Simulation summary

crystal  case  theory  remark  result
polar orthorhombic HfO2 (space group 29) with cation-site Y at 6.25% and compensating O vacancies on 1.56% of the O sublattice  (111) thin film under +1% epitaxial strain, equal biaxial, one Hf30Y2O63 SQS supercell, single-domain, Cartesian 1 along the longest lattice vector of the polar cell, 3 along +P with fluorite as the zero of polarization  LDA  not checked against measurements  piezoelectric constant e33 -1.23 C/m2; piezoelectric constant e31 -1.21 C/m2; piezoelectric constant e32 -1.30 C/m2; piezoelectric constant e15 -0.14 C/m2; piezoelectric constant e24 0.70 C/m2
polar orthorhombic (Pca21) ZrO2 with Ge on 6.25% of the cation sites  (111) film at -2% biaxial strain, one quasi-random Zr30Ge2O64 cell, single domain, axis 1 the long one and 3 along the polarization as counted from fluorite  r2SCAN  not checked against measurements  piezoelectric constant e33 -2.70 C/m2; piezoelectric constant e31 -1.90 C/m2; piezoelectric constant e32 -2.96 C/m2; piezoelectric constant e15 -0.32 C/m2; piezoelectric constant e24 1.16 C/m2
polar orthorhombic HfO2 (space group 29) with cation-site La at 12.5% and compensating O vacancies on 3.12% of the O sublattice  (001) thin film under -2% epitaxial strain, equal biaxial, one Hf28La4O62 SQS supercell, single-domain, Cartesian 1 along the longest lattice vector of the polar cell, 3 along +P with fluorite as the zero of polarization  r2SCAN  not checked against measurements; the polar phase is strongly distorted  piezoelectric constant e33 0.08 C/m2; piezoelectric constant e31 0.01 C/m2; piezoelectric constant e32 -0.95 C/m2; piezoelectric constant e15 0.31 C/m2; piezoelectric constant e24 0.79 C/m2
silicon-doped wurtzite Al0.75Sc0.25N (6.25% of the cation sites) with 2.08% compensating cation vacancies  (0001) film, ε_xx = ε_yy = 0%, single SQS cell (Al32Sc12Si3N48), single ferroelectric domain  LDA  not checked against measurements  piezoelectric constant e33 2.48 C/m2; piezoelectric constant e31 -0.64 C/m2; piezoelectric constant e15 -0.30 C/m2; piezoelectric modulus e31,f of a laterally clamped film -2.02 C/m2
Mg and Mo co-doped wurtzite AlN (12.5% and 4.17% of cation sites, respectively)  stress-free, Al40Mg6Mo2N48 SQS supercell, one configuration, monodomain  HSE06  not checked against measurements  piezoelectric constant e33 1.82 C/m2; piezoelectric constant e31 -0.58 C/m2; piezoelectric constant e15 -0.27 C/m2; piezoelectric modulus e31,f of a laterally clamped film -1.27 C/m2
wurtzite Ga0.75Sc0.25N with O on 6.25% of the anion sites and compensating vacancies on 2.08% of the cation sites  stress-free, one quasi-random Ga35Sc12N45O3 cell, single domain  PBEsol  not checked against measurements  piezoelectric constant e33 1.49 C/m2; piezoelectric constant e31 -0.58 C/m2; piezoelectric constant e15 -0.27 C/m2; piezoelectric modulus e31,f of a laterally clamped film -1.28 C/m2
polar orthorhombic (Pca21) ZrO2 with La on 3.12% of the cation sites, Al on 3.12% of the cation sites and compensating vacancies on 1.56% of the O sites  stress-free, one quasi-random Zr30LaAlO63 cell, single domain, axis 1 the long one and 3 along the polarization as counted from fluorite  LDA  not checked against measurements  piezoelectric constant e33 -2.03 C/m2; piezoelectric constant e31 -1.11 C/m2; piezoelectric constant e32 -1.88 C/m2; piezoelectric constant e15 -0.14 C/m2; piezoelectric constant e24 0.61 C/m2
polar orthorhombic (Pca21) ZrO2 with N on 3.12% of the anion sites and H on 3.12% of the anion sites  stress-free, Zr32O60N2H2 cell, single domain, axis 1 the long one and 3 along the polarization as counted from fluorite  r2SCAN+rVV10  not checked against measurements  piezoelectric constant e33 -1.23 C/m2; piezoelectric constant e31 -1.46 C/m2; piezoelectric constant e32 -1.75 C/m2; piezoelectric constant e15 -0.21 C/m2; piezoelectric constant e24 0.66 C/m2
polar orthorhombic Hf0.5Zr0.5O2 (space group 29) with cation-site Zn at 3.12% and compensating O vacancies on 1.56% of the O sublattice  (111) thin film under 0% epitaxial strain, equal biaxial, one Zr16Hf15ZnO63 SQS supercell, single-domain, Cartesian 1 along the longest lattice vector of the polar cell, 3 along +P with fluorite as the zero of polarization  PBEsol  not checked against measurements  piezoelectric constant e33 -1.34 C/m2; piezoelectric constant e31 -1.52 C/m2; piezoelectric constant e32 -1.60 C/m2; piezoelectric constant e15 -0.22 C/m2; piezoelectric constant e24 0.68 C/m2
Hf0.5Zr0.5O2:(La,W) in the polar Pca2₁ phase, on 12.5% and 6.25% of cation sites respectively  zero external stress, one Hf13Zr13La4W2O64 SQS supercell, one domain, index 1 for the long axis and 3 for the polar axis, pointing along P relative to fluorite  PBEsol  not checked against measurements  piezoelectric constant e33 -1.75 C/m2; piezoelectric constant e31 -1.96 C/m2; piezoelectric constant e32 -1.19 C/m2; piezoelectric constant e15 -0.23 C/m2; piezoelectric constant e24 0.58 C/m2
polar orthorhombic (Pca21) ZrO2 with In on 3.12% of the cation sites and Ta on 3.12% of the cation sites  stress-free, one quasi-random Zr30InTaO64 cell, single domain, axis 1 the long one and 3 along the polarization as counted from fluorite  PBEsol  not checked against measurements  piezoelectric constant e33 -1.57 C/m2; piezoelectric constant e31 -1.75 C/m2; piezoelectric constant e32 -1.79 C/m2; piezoelectric constant e15 -0.27 C/m2; piezoelectric constant e24 0.77 C/m2
polar orthorhombic Hf0.5Zr0.5O2 (space group 29) with cation-site Co at 6.25% and compensating O vacancies on 3.12% of the O sublattice  zero external stress, one Hf15Zr15Co2O62 SQS supercell, one domain, index 1 for the long axis and 3 for the polar axis, pointing along P relative to fluorite  r2SCAN+rVV10  not checked against measurements  piezoelectric constant e33 -0.90 C/m2; piezoelectric constant e31 -0.71 C/m2; piezoelectric constant e32 -1.21 C/m2; piezoelectric constant e15 0.05 C/m2; piezoelectric constant e24 0.61 C/m2
polar orthorhombic (Pca21) ZrO2 with Sc on 6.25% of the cation sites, compensating vacancies on 1.56% of the O sites and uncompensated vacancies on 1.56% of the O sites  stress-free, one quasi-random Zr30Sc2O62 cell, single domain, axis 1 the long one and 3 along the polarization as counted from fluorite  LDA  not checked against measurements  piezoelectric constant e33 -1.78 C/m2; piezoelectric constant e31 -0.73 C/m2; piezoelectric constant e32 -1.46 C/m2; piezoelectric constant e15 -0.08 C/m2; piezoelectric constant e24 0.84 C/m2
Pca21-phase HfO2 doped with 12.5% Al and 6.25% Si (cation-site basis) and containing 3.12% compensating O vacancies (O-site basis)  zero external stress, one Hf26Al4Si2O62 SQS supercell, one domain, index 1 for the long axis and 3 for the polar axis, pointing along P relative to fluorite  r2SCAN  not checked against measurements  piezoelectric constant e33 -1.53 C/m2; piezoelectric constant e31 -1.45 C/m2; piezoelectric constant e32 -1.40 C/m2; piezoelectric constant e15 -0.40 C/m2; piezoelectric constant e24 0.83 C/m2
polar orthorhombic ZrO2 (space group 29) with cation-site Sc at 6.25% and compensating O vacancies on 1.56% of the O sublattice  (111) thin film under +2% epitaxial strain, equal biaxial, one Zr30Sc2O63 SQS supercell, single-domain, Cartesian 1 along the longest lattice vector of the polar cell, 3 along +P with fluorite as the zero of polarization  r2SCAN+rVV10  not checked against measurements  piezoelectric constant e33 -1.33 C/m2; piezoelectric constant e31 -2.26 C/m2; piezoelectric constant e32 -2.02 C/m2; piezoelectric constant e15 -0.31 C/m2; piezoelectric constant e24 0.80 C/m2
polar orthorhombic HfO2 (space group 29) with cation-site Ni at 9.38% and compensating O vacancies on 4.69% of the O sublattice  zero external stress, one Hf29Ni3O61 SQS supercell, one domain, index 1 for the long axis and 3 for the polar axis, pointing along P relative to fluorite  r2SCAN  not checked against measurements  piezoelectric constant e33 -0.85 C/m2; piezoelectric constant e31 -0.73 C/m2; piezoelectric constant e32 -0.81 C/m2; piezoelectric constant e15 -0.02 C/m2; piezoelectric constant e24 0.84 C/m2